Computed values

formula, space group, case, functional, theoretical band gap [eV]
NbMo2CrN4, P3m1, P3m1 order with 14% unlike pairs, BEEF-vdW, 0.0